Computed values

crystal	system	theory	remark	result
anatase TiO2	Ni dopant on a Ti site, net spin 1 μB at charge +1 and 0 μB at charge 0	HSE06 + one-dimensional multiphonon theory	the same atoms are lower as another defect; a lower electronic state was found; other routes probably dominate; such values missed their lab check badly, and real capture can be far faster	direct non-radiative multiphonon capture cross-section for electrons at room temperature, defect initially in charge state +1 1.9e-22 cm²; direct non-radiative multiphonon capture cross-section for electrons at 150 K, defect initially in charge state +1 4.5e-23 cm²; direct non-radiative multiphonon capture cross-section for electrons at 450 K, defect initially in charge state +1 9.1e-22 cm²; electron capture coefficient C_n at room temperature by direct multiphonon capture, initial charge state +1 2.4e-15 cm³/s; thermal activation energy of σ_n near 300 K, electron capture at q = +1 0.09 eV
amorphous GeSe network	reaction Ge-Se + H2 → Ge-H + H-Se of one molecule with one Ge-Se bond, mean over 3 typical bonds	r2SCAN+rVV10	this method missed its lab check on reaction energies; a learned potential made the glass; many such bonds gave no path; at some sites the attacked bond doesn't fully break; at some sites it includes a lasting rearrangement of the glass	Δ_rE relative to the infinitely separated molecule and glass, negative if exoergic 1.19 eV
regular Hf-O bond near the interface of amorphous-SiO2-supported orthorhombic HfO2(100)	0.6 Å into the orthorhombic HfO2 from interface 1, total charge 0, reaction: Hf-O + H2O → Hf-OH + H-O	r2SCAN + transition-state theory with a kT/h prefactor	one path at one site in one model; a route with other bond changes is lower; not checked against measurements	common logarithm of the forward rate coefficient in s⁻¹, with zero-point correction, at 125 °C 0.1; common logarithm of the forward rate coefficient in s⁻¹, with zero-point correction, at 400 °C 5.6; base-10 logarithm of the reverse rate constant (s⁻¹) including zero-point energy at 125 °C 3.3; base-10 logarithm of the reverse rate constant (s⁻¹) including zero-point energy at 400 °C 7.5
amorphous indium gallium oxide with an atomic In:Ga ratio of 1:5	Ga atom (bonded to 5 O at 1.90 to 2.04 Å), defect-free, quenched sample 7	DFT (r2SCAN)	such values missed their lab check; a learned potential made the glass	⁷¹Ga NMR quadrupolar coupling parameter C_Q 22.2 MHz; asymmetry parameter η of the electric field gradient tensor 0.61